Computed values

Formula  Symmetry  Case  experiment  Functional  Remark  Result
gas-phase dissociative electron attachment e⁻ + LaCl2(OEt) → LaCl(OEt)⁻ + Cl  -  -  -  CCSD(T)//ωB97X-D3(BJ)  not checked against measurements  thermochemical threshold E_th(0 K) 4.16 eV
Si₃H₈* → SiH₃SiH₂* + SiH₃* on silicon-terminated C54-TiSi₂(111) with 15.4 preadsorbed F/nm²  -  1.36 nm² cell  -  optB88-vdW//rev-vdW-DF2  the same calculation in rev-vdW-DF2 missed its lab check on clean surfaces' barriers; the surface itself rearranges; the layer rearranges into a lower form than its reference; an adsorbed state may be short-lived; it may split as it lands; the layer has a lower arrangement that the search missed; counts from the reactant's rearranged layer; the top may be too high, as its layer is in a higher form than the reactant's; may include a further rebuilding of the surface; only an estimate, as no saddle converged  E_TS − E_IS, with the adsorbed reactant as initial state 2.98 eV
bare Rh(111)  -  ordered monolayer of the carboxylic acid C12H24O3 (R-COOH → RCOO* + ½ H2, R = 11-hydroxyundecyl)  -  BEEF-vdW on rev-vdW-DF2 geometries  not checked against measurements; a small difference, which magnifies errors  ΔE_rxn per additional molecule for a coverage change from 4.02 to 4.60 nm⁻² (exothermic if negative) -0.6 eV; ΔE_rxn per additional molecule for a coverage change from 4.60 to 5.36 nm⁻² (exothermic if negative) -1.5 eV
thermal atomic layer deposition of Mo₅Si₃ from MoO₂Cl₂ followed by SiH₃N(CH₃)₂ on the Si-terminated Mo₅Si₃(110) surface  -  doses: 10 Pa for 2 s then 100 Pa for 10 s, with 5 s purges  -  a mean-field microkinetic model on optB88-vdW//rev-vdW-DF2 (worse than guessing on published processes)  this model missed its lab check; some by-products' volatility is assumed; saturation is unsure, as dense layers rebuild the surface; no growth of Mo5Si3, with solid SiO2 favoured; that may be false, as this functional puts deposition too far uphill  net growth per cycle (GPC) of Mo at 100 °C 0.00 atoms/nm²; net growth per cycle (GPC) of Si at 100 °C 0.00 atoms/nm²; net growth per cycle (GPC) of Mo at 300 °C 0.00 atoms/nm²; net growth per cycle (GPC) of Si at 300 °C 0.00 atoms/nm²; net growth per cycle (GPC) of Mo at 400 °C 0.00 atoms/nm²; net growth per cycle (GPC) of Si at 400 °C 0.00 atoms/nm²
reaction intermediate of Rh(CH₃)₂Cl + Al(CH₃)₃ → Rh(CH₃)₃ + Al(CH₃)₂Cl (ligand exchange, gas phase)  -  singlet, with both the old and the new bonds  -  ωB97X-D3(BJ)  -  Al-Cl bond distance (bond that forms during the reaction) 2.19 Å; Mayer bond order of the new Al–Cl bond made by the reaction 0.81
HfC  Fm-3m  vacancy-assisted Ga migration, on C's site, paired with a vacancy of C  -  r2SCAN  not checked against measurements; activation energies built on it missed their lab check  activation energy for migration in three dimensions 3.34 eV; highest saddle-point energy for solute jumps, relative to the most stable solute–vacancy pair 2.22 eV
CoSi₂  Fm-3m  disorder due to antisite defects, long-range order parameter 0.74, where 1 is ordered and 0 random, begun with parallel moments  -  LDA on PBEsol geometries  not fully relaxed  density of states at the Fermi level 0.43 states/(eV atom); ΔE per atom with respect to the ideal crystal 0.206 eV/atom
amorphous Al₂SiO₅ with one added Mo atom  -  charge 0, mean over cells' lowest sites  -  r2SCAN+rVV10 on r2SCAN geometries  not checked against measurements; a learned potential made the glass  solution energy relative to bulk Mo 3.42 eV; dissolution energy with respect to a free Mo atom -2.57 eV
α-quartz SiO₂(10-10) with a vicinal silanol density of 7.6 nm⁻²  -  etch step (*O)SiF3 + HF(g) → *OH + SiF4(g) (HF breaking the last Si-O back bond, with a neighbouring group of the surface as the proton's relay; once the site has reacted with 2 HF), 1.31 nm² cell  -  r2SCAN+rVV10  this method missed its lab check on barriers; a better way to the gas may need less; a higher saddle may lie on the way; other bonds change too; the saddle covers only a later part of the step  max(E_later − E_earlier) over all pairs of states on the reaction pathway, desorption included 0.68 eV
Si DB with three O nearest neighbours near the Si(001)/SiO₂ interface (model #2)  -  2.6 Å into the amorphous SiO2 from interface 1, total charge 0, reaction: Si-Cl + H2O → Si-OH + HCl  -  HSE06 + transition-state theory with a kT/h prefactor  one path at one site in one model; not checked against measurements  base-10 logarithm of the zero-point-corrected forward rate in s⁻¹ at 125 °C -0.6; base-10 logarithm of the zero-point-corrected forward rate in s⁻¹ at 400 °C 5.2; common logarithm of the zero-point-corrected back-reaction rate in s⁻¹ at 125 °C -7.1; common logarithm of the zero-point-corrected back-reaction rate in s⁻¹ at 400 °C 1.3
first transition state in the aqueous cleavage of the Si-O bond of Si(OH)3-OTi(OH)3 (a cluster model of a silicate of Ti) by HF with H3O⁺  -  3 further explicit waters, etchant at 1 mol/L, its parts already together, associative path; at this point: Si-F forms and H transfer  -  ωB97M-V/SMD//B3LYP-D4  -  Wiberg bond index (WBI) for the Si-O bond to the departing group 0.67; IAO atomic charge at the Si centre 1.91 e; leaving O atom charge (IAO) -0.78 e; Wiberg bond order (WBO) of the forming silicon–fluorine bond 0.21
amorphous indium gallium zinc oxide with an atomic ratio of In:Ga:Zn = 2:3:1  -  O atom (bonded to 2 In and 2 Ga; 3.38 Å from the defect) at an O vacancy holding one H (charge -1; as H on metal; the missing O was bonded to 1 In, 1 Ga and 2 Zn; nearest metals Zn at 1.8 Å, Zn at 1.9 Å, Ga at 2.1 Å, In at 2.4 Å and In at 3.4 Å)  -  HSE06 on r2SCAN geometries  such values missed their lab check; a learned potential made the glass; metals trap two of the electrons, and in HSE06 such forms are almost never as stable as charge +1; the sign means little, as η is near 1  ¹⁷O quadrupole coupling C_Q (eQV_zz/h) 2.31 MHz
reaction RhCl(CO)2* → RhCl(CO)* + CO* on Si-terminated MnP-type RhSi(011) (axes b < a < c) precovered with 7.6 CH3 per nm²  -  1.58 nm² cell  -  harmonic transition-state theory on RPBE//rev-vdW-DF2  the surface itself rearranges; the layer rearranges into a higher form than its reference, and a lower one may exist; the search may have missed a lower arrangement of the layer; the barrier may be far too high, as the top wasn't joined to the reactant; no saddle, as the path falls straight to the products; may be too fast, as any rise to the separated fragments isn't counted; the reactant is unbound in this method, so this means little  log₁₀ of the forward rate constant k_f (s⁻¹) at 200 °C 9.4; log₁₀ of the forward rate constant k_f (s⁻¹) at 300 °C 10.1; log₁₀ of the forward rate constant k_f (s⁻¹) at 400 °C 10.6
wurtzite GaN  P6₃mc  Mg_Ga–Al_Ga complex, charge 0, spin 1/2, about C1 symmetry, nucleus: Mg with 4 N at 2.04 to 2.05 Å, part of the defect, 2.05 Å from the atom with the most spin  -  DD-PBE0 on HSE06 geometries  may not be the lowest state of this charge; not fully relaxed; the cell is far too small for this state; the isotropic part lacks core polarization  ²⁵Mg Fermi contact term a_iso 1.75 MHz; b(²⁵Mg) = (A∥ − a)/2 -0.17 MHz
B4 ZnO  -  S_O–Cu_Zn complex, in its lowest form at each charge  -  DD-r2SCAN  its two charges lie on unlike sites or axes; not checked against measurements  (+2/+1) thermodynamic transition level above the valence band edge 0.52 eV; pressure coefficient of the energy separation from the VBM up to the (+2/+1) level -57 meV/GPa; pressure coefficient of the (+2/+1) transition level relative to the conduction band, as depth below the CBM 73 meV/GPa
reaction CH₃C* → CH₃* + C* on Mo/Si-terminated tetragonal MoSi₂(110)  -  -  -  rev-vdW-DF2  this method missed its lab check  E_TS − E_IS, with the adsorbed reactant as initial state 1.83 eV
lone V adatom on Ti-terminated TiN(111) with nothing else adsorbed  -  -  -  rev-vdW-DF2  the same calculation in r2SCAN+rVV10 missed its lab check on metal adatoms; the program warned about an electronic state  adsorption energy referenced to the isolated gas-phase atom (negative if bound) -4.486 eV
inverse spinel Zn₂SnO₄  P4₁22  point defect Sr_Zn, on the 4c site with 4 O neighbours at a mean 1.99 Å  -  r2SCAN  -  no. of unpaired e⁻ (charge +1) 1; no. of unpaired e⁻ (charge 0) 0.0
SiH₃CH₃(ads) → SiH₂CH₃(ads) + H(ads) on TaSi₂(10-12) (Si termination, Si precoverage 11.8 nm⁻²)  -  1.53 nm² cell  -  RPBE//rev-vdW-DF2  the reactant is unbound in this method, so this means little  E_TS − E_IS, with the adsorbed reactant as initial state 0.53 eV
Al₂SbAs  P-4m2  point defect Rh_Al, an ordered alloy  -  r2SCAN+rVV10 with HSE06 band edges  such peaks were too low in GaN  E_em (radiative e⁻ capture, initial charge +1) 0.85 eV
cassiterite (SnO₂)  -  Zn_Sn–N_O complex, charge 0, spin 1/2, about C1 symmetry, nucleus: O with 1 N at 1.34 Å, 1 Zn at 2.15 Å and 1 Sn at 2.27 Å, part of the defect, 1.34 Å from the atom with the most spin  -  DD-PBE0 on HSE06 geometries  the sign means little, as η is near 1  ¹⁷O nuclear quadrupole coupling e²Qq/h -12.0 MHz
amorphous In-Ga oxide (In:Ga = 1:2)  -  O atom (bonded to 1 In and 3 Ga; 2.72 Å from the defect) at an O vacancy holding two H (charge +2; as one H on metal and a hydroxyl; the missing O was bonded to 3 Ga; nearest metals Ga at 1.8 Å, Ga at 2.3 Å, Ga at 2.7 Å, Ga at 3.0 Å and Ga at 3.0 Å)  -  HSE06 on r2SCAN geometries  such values missed their lab check; a learned potential made the glass  ¹⁷O quadrupole coupling C_Q (eQV_zz/h) 3.66 MHz
a shorted capacitor of polar (Pca21) Hf0.5Zr0.5O2 (001) between RuAl(110) electrodes  -  8 cation planes thick, ordered alloy, CsCl-type RuAl strained to fit the film, abrupt single-domain model, polarization counted from cubic fluorite, with 1/2 O removed and 1/2 F added for each outermost cation at its top interface, polarized away from the top interface  -  TASK on r2SCAN+rVV10 geometries  not checked against measurements  top-contact Schottky barrier for electrons minus that of the stoichiometric contact -0.16 eV
Si(NHSiH₃)(NH₂)₂-NHSiH₃ + N(CH₃)₄⁺/OH⁻ reaction in water (Si–N cleavage, silicon nitride cluster model)  -  3 further explicit waters, etchant at 1 mol/L, its parts already together, associative path  -  r2SCAN-D4/SMD//B3LYP-D4  this method missed its lab check; in ωB97M-V/SMD it lies below a neighboring minimum, so is no barrier from that side  ΔG‡ for Si-N bond cleavage via TS3 measured from the separated reactants at 25 °C 39.9 kJ mol⁻¹
protolytic elimination of CH₃OH from Ta(CH₃O)₂(NH₂)₃ + NH₃ to form Ta(CH₃O)(NH₂)₄ in the gas phase  -  -  -  PBE0-D3(BJ)//ωB97X-D3(BJ)  the same calculation in ωB97M-V missed its lab check on transition metals' reaction enthalpies  H(products) − H(reactants) at 298 K 82.2 kJ mol⁻¹
amorphous In-Ga oxide (In:Ga = 2:1)  -  O atom (neighbours Ga at 1.88 Å (which has 5 O), In at 2.03 Å (4 O), In at 2.28 Å (6 O), In at 2.31 Å (6 O); 3.87 Å from the defect) at an O vacancy (charge +2; the missing O was bonded to 2 In and 1 Ga; nearest metals Ga at 2.0 Å, In at 2.0 Å, In at 2.5 Å, In at 3.4 Å and In at 3.4 Å)  -  r2SCAN with half a core hole  such values missed their lab check; a learned potential made the glass  O K-edge absorption onset shift relative to the same atom without the defect -0.41 eV; O K-edge NEXAFS centroid shift referenced to the same atom without the defect -0.17 eV
amorphous indium gallium zinc oxide with an atomic ratio of In:Ga:Zn = 1:2:1  -  O atom (neighbours Ga at 1.83 Å (which has 4 O), Ga at 1.87 Å (4 O), Zn at 1.93 Å (4 O)), defect-free, quenched sample 7, 1 eV broadening, energy scale calibrated to ZnO's measured peak  -  r2SCAN with half a core hole  such values missed their lab check; a learned potential made the glass  oxygen K-edge photoabsorption onset (defined by σ reaching 0.25 Mb) 533.09 eV; center of gravity of the O K-edge absorption from 528 to 548 eV 539.14 eV; O K-edge XAS peak position (1st of 2 peaks) 536.9 eV; O K-edge absorption peak energy (2nd of 2 peaks) 543.4 eV
cubic CdTe  -  point defect Ni_Cd, net spin 2 μB at charge 0 and 1 μB at charge -1  CdTe (F-43m): defect level below the conduction band 0.92 eV (for Ni, deep acceptor, Cd site)  HISS  this method missed its lab check  (0/-1) thermodynamic transition level above the valence band edge 1.17 eV; (0/-1) thermodynamic transition level below the conduction band edge 0.68 eV
prereaction complex for the ligand exchange HfHI₃(g) + BH₃(g) → HfH₂I₂(g) + BH₂I(g)  -  singlet  -  PBE0-D3(BJ)//ωB97X-D3(BJ)  not checked against measurements  enthalpy relative to the separated reactants at 298 K -238.1 kJ mol⁻¹
amorphous oxide of Ga and Zn in the atomic ratio 1:2  -  O atom (bonded to 1 Ga and 3 Zn; 2.77 Å from the defect) at an O vacancy holding two H (charge 0; as two H on metals; the missing O was bonded to 2 Ga and 1 Zn; nearest metals Zn at 1.7 Å, Ga at 2.3 Å, Ga at 2.3 Å, Zn at 3.4 Å and Ga at 3.4 Å)  -  r2SCAN  not checked against measurements; a learned potential made the glass; with the core hole its sign may differ  ΔE_B(O 1s, initial state) with respect to the pristine-film O average 0.46 eV; initial-state O 1s core-level shift (CLS) from the same atom's binding energy in the pristine structure 0.01 eV
otherwise H-passivated Si(001)-(2 × 1) surface  -  reaction GeH3SiH3(g) → GeH3* + SiH3* (dissociative adsorption) at the two atoms of one dimer (bare Si and bare Si), 2.36 nm² cell  -  RPBE//r2SCAN+rVV10  not checked against measurements  binding energy of the reactant to the surface (negative if bound) 0.21 eV; E(product) − E(separated reactants) -1.88 eV
clean (010) surface of β-Ga₂O₃  -  intact adsorbed aniline, coverage 0.73 per nm²  -  r2SCAN on r2SCAN+rVV10 geometries  the surface is metastable, as it has a lower form  change in vacuum level on adsorption (after minus before) -1.21 eV